Within rev-vdW-DF2//r²SCAN+rVV10, the reaction GaCl(g) → GaCl* (adsorption of a growth species) on clean Si(001)-2x1, Ge top layer (cell cross-section 2.36 nm² parallel to the surface) (remark: not checked against measurements) is found to have an adsorption energy (negative if bound) of -1.10 eV.
Within RPBE-D3(0) on r²SCAN+rVV10 geometries, one HCl molecule interacting with a free-standing graphene sheet with a ring hexavacancy whose 6 edge atoms are each bonded to one H atom (remark: r2SCAN+rVV10 missed its lab check on the few such cases measured) is found to have an adsorption energy (in its physisorption well, negative if bound) of -0.267 eV.
Within HSE06-D3//r²SCAN+rVV10, AlMe2Cl adsorbed on amorphous Al2O3 with 7.2 F per nm² (coverage 0.90 per nm², intact) (remark: not checked against measurements; one small patch, and a learned potential made the glass; the surface is metastable, as it has a lower form; a bond of the surface opens) is found to have an adsorption energy (against half a free [AlMe2Cl]2 molecule) of -1.30 eV.
AlMe2Cl adsorbed on AlN(0001), with OH on three in four of the top Al atoms and H2O on the rest (intact molecule, surface coverage 1.00 nm^-2) was studied in rev-vdW-DF2//r²SCAN+rVV10 (remark: not checked against measurements; the slab has an unscreened polarization field; the surface is metastable, as it has a lower form), where its adsorption energy (against half a free [AlMe2Cl]2 molecule) equals -0.94 eV.
Within r²SCAN+rVV10 on rescaled rev-vdW-DF2 geometries, an adatom of oxygen on the NiAl(110) surface terminated by a mixed aluminum–nickel layer (O areal density 1.4 nm⁻², minimum-energy site) (remark: the same calculation in rev-vdW-DF2 missed its lab check on pure metals) is found to have an adsorption energy (O taken from gaseous H2O minus H2, negative if exothermic) of -0.86 eV.
Within RPBE-D3(0) on r²SCAN+rVV10 geometries, one Ne atom on free-standing monolayer h-BN with a ten-atom hole (two fused rings) whose 8 rim atoms each carry one H (the relaxed defect's two sides differ, and one is called the upper) (remark: r2SCAN+rVV10 missed its lab check on the few such cases measured) is found to have an adsorption energy (in its physisorption well on the upper side, negative if bound) of -0.056 eV.
an adatom of chlorine on the Al3Sc(111) surface terminated by a mixed aluminum–scandium layer (Cl areal density 1.1 nm⁻², minimum-energy site) was studied in BEEF-vdW on rescaled rev-vdW-DF2 geometries (remark: the same calculation in rev-vdW-DF2 missed its lab check on pure metals), where its adsorption energy (Cl taken from gaseous HCl minus ½ H2, negative if exothermic) equals -1.57 eV.
AlMe2Cl adsorbed on bare rutile SnO2(110) (intact molecule, surface coverage 0.78 nm^-2) was studied in rev-vdW-DF2//r²SCAN+rVV10 (remark: not checked against measurements; depends on the slab's thickness; at best metastable, as a reacted form is lower in r2SCAN+rVV10), where its adsorption energy (against half a free [AlMe2Cl]2 molecule) equals -1.93 eV.
AlCl3 adsorbed on amorphous SiO2 with 2.1 OSiMe3 and 2.1 OH per nm² (intact molecule, surface coverage 0.69 nm^-2) was studied in r²SCAN+rVV10 (remark: not checked against measurements; distant slab atoms move, so it may depend on the cell's size; one small patch, and a learned potential made the glass; the surface is metastable, as it has a lower form), where its adsorption energy (against half a free Al2Cl6 molecule) equals -1.04 eV.
Within r²SCAN+rVV10, AlCl3 adsorbed on Si(100)-(2×1), with one Cl on each dimer atom (coverage 0.85 per nm², intact) (remark: not checked against measurements) is found to have an adsorption energy (against half a free Al2Cl6 molecule) of 0.24 eV.
AlMe2Cl adsorbed on bare wurtzite ZnO(10-10) (intact molecule, surface coverage 0.75 nm^-2) was studied in rev-vdW-DF2//r²SCAN+rVV10 (remark: not checked against measurements; at best metastable, as a reacted form is lower in r2SCAN+rVV10), where its adsorption energy (against half a free [AlMe2Cl]2 molecule) equals -1.83 eV.
The reaction As2(g) → As2* (adsorption of a growth species) on clean GaAs(001)(2×4)-β2 (cell cross-section 2.55 nm² parallel to the surface) was studied in rev-vdW-DF2//r²SCAN+rVV10 (remark: not checked against measurements), where its adsorption energy (negative if bound) equals -1.21 eV.
Within HSE06-D3//r²SCAN+rVV10, AlMe3 adsorbed on fluorinated anatase TiO2(001), with 4.7 terminal F per nm² (coverage 0.78 per nm², intact) (remark: not checked against measurements; the real surface's reconstruction is left out; at best metastable, as a reacted form is lower in r2SCAN+rVV10) is found to have an adsorption energy (against half a free Al2Me6 molecule) of -0.91 eV.
Within vdW-DF2, DMAC (AlMe2Cl) on bare Ag(111) (intact molecule, surface coverage 0.87 nm^-2) (remark: the same calculation in r2SCAN+rVV10 missed its lab check) is found to have an adsorption energy (against half a free [AlMe2Cl]2 molecule) of 0.05 eV.
The reaction GaCl(g) → GaCl* (adsorption of a growth species) on bare InN(10-10) (cell cross-section 1.61 nm² parallel to the surface) was studied in HSE06-D3(BJ)//r²SCAN+rVV10 (remark: not checked against measurements), where its adsorption energy (negative if bound) equals -2.45 eV.
Within rev-vdW-DF2//r²SCAN+rVV10, the reaction InCH3(g) → InCH3* (adsorption of a growth species) on hydrogen-covered GaN(0001) (H-covered to 0.75 monolayer, 1.05 nm² periodic surface cell) (remark: not checked against measurements) is found to have an adsorption energy (negative if bound) of -1.97 eV.
Within rev-vdW-DF2, atomic H on the stepped Mo(321) surface (H areal density 1.8 nm⁻², minimum-energy site) (remark: this method missed its lab check on pure metals) is found to have an adsorption energy (H taken from gaseous ½ H2, negative if exothermic) of -0.75 eV.
AlMe2Cl adsorbed on fluorinated monoclinic ZrO2(-111), with 18.0 F per nm² (intact molecule, surface coverage 0.75 nm^-2) was studied in ωB97M-V//r²SCAN+rVV10 (remark: not checked against measurements; the surface is metastable, as it has a lower form; at best metastable, as a reacted form is lower in r2SCAN+rVV10; a bond of the surface opens), where its adsorption energy (against half a free [AlMe2Cl]2 molecule) equals -0.80 eV.
Within HSE06-D3(BJ) on r²SCAN+rVV10 geometries, one HF molecule on free-standing monolayer h-BN with a divacancy (remark: r2SCAN+rVV10 missed its lab check on the few such cases measured; the molecule can also react with the sheet) is found to have an adsorption energy (in its physisorption well, negative if bound) of -0.280 eV.
The reaction GaCH3(g) → GaCH3* (adsorption of a growth species) on H-covered InP(001)-2×2 (one H on each dimer, 1.39 nm² cell) was studied in r²SCAN+rVV10 (remark: not checked against measurements), where its adsorption energy (negative if bound) equals -0.98 eV.
AlMe2Cl adsorbed on fluorinated MgO(111), with 13.1 bridging F per nm² (intact molecule, surface coverage 1.09 nm^-2) was studied in RPBE-D3//r²SCAN+rVV10 (remark: not checked against measurements), where its adsorption energy (against half a free [AlMe2Cl]2 molecule) equals 0.06 eV.
Within HSE06-D3//r²SCAN+rVV10, adsorption system of AlCl3 on hydroxylated HfO2(-111) (monoclinic phase), 2.3 terminal and 2.3 bridging OH nm^-2 (intact molecule, surface coverage 0.76 nm^-2) (remark: not checked against measurements) is found to have an adsorption energy (against half a free Al2Cl6 molecule) of -2.95 eV.
Within rev-vdW-DF2, AlMe2Cl adsorbed on Ru(0001), with a quarter layer of O in hcp hollows (2×2) (coverage 0.99 per nm², intact) (remark: not checked against measurements) is found to have an adsorption energy (against half a free [AlMe2Cl]2 molecule) of -1.39 eV.
AlMe2Cl adsorbed on bare Cu(100) (coverage 0.99 per nm², intact) was studied in vdW-DF2 (remark: the same calculation in r2SCAN+rVV10 missed its lab check), where its adsorption energy (against half a free [AlMe2Cl]2 molecule) equals -0.10 eV.